FeAl$_6$(100) [Cmcm] grown on LaNi$_2$(110) [Fd$\bar{3}$m] by r²SCAN+rVV10 -> work of separation 3.18 J/m2, minimum interfacial distance 2.28 angstrom, Φ(FeAl$_6$) − Φ(LaNi$_2$) 1.21 eV
Os(0001) coating on Al$_2$O$_3$(100) (β-gallia structure) by r²SCAN+rVV10 (remark: this method failed a lab check: a work of adhesion's change between two substrates) -> work of separation 0.76 J/m2, work of adhesion W$_{ad}$ (at most 2γ_metal) 0.76 J/m2, Young contact angle θ$_Y$ 142 deg
WP$_2$(010) [Cmc2$_1$] grown on Cu$_2$HgSiTe$_4$(001) [I$\bar{4}$2m] by r²SCAN+rVV10 (remark: this method failed a lab check: work of separation) -> work of separation 0.59 J/m2
V$_2$AlC(10$\bar{1}$0) [P6$_3$/mmc] grown on Nb$_2$C(100) [Pnma] by r²SCAN+rVV10 -> work of separation 2.62 J/m2, minimum interfacial distance 2.04 angstrom, Φ(V$_2$AlC) − Φ(Nb$_2$C) 0.87 eV
P42/nmc ZrO2(001) on C2/m Al2O3(100) by r²SCAN+rVV10 -> work of separation 0.44 J/m2, minimum interfacial distance 2.04 angstrom, interface dipole Δ -0.67 eV
Cd$_2$GeAs$_4$(001) [Pnma] grown on GeAsSe(001) [Pnna] by r²SCAN+rVV10 -> work of separation 0.30 J/m2, minimum interfacial distance 3.37 angstrom, interface dipole Δ 0.00 eV
Cr$_3$C(010) [Pnma] grown on Ba$_5$Nb$_4$O$_{15}$(0001) [P$\bar{3}$m1] by r²SCAN+rVV10 (remark: this method failed a lab check: work of separation) -> work of separation 1.80 J/m2
Pt$_3$Sn(111) coating on Mg-terminated KMgF$_3$(001) (cubic perovskite type) by r²SCAN+rVV10 (remark: this method failed a lab check: a work of adhesion's change between two substrates) -> work of separation 0.57 J/m2, work of adhesion W$_{ad}$ (at most 2γ_metal) 0.57 J/m2, Young contact angle θ$_Y$ 132 deg